Crystal; Method; Remark; Energy barrier for the surface reaction from the adsorbed initial state [eV]
MoO2(C2H4)I(a) → MoO2I(a) + C2H4(a) on the molybdenum (110) surface; rev-vdW-DF2; this method missed its lab check; 0.66
elementary step CH2CHCCH2O* + * → CHCHCCH2O* + H* on Ru(10-15); RPBE//rev-vdW-DF2; -; 0.41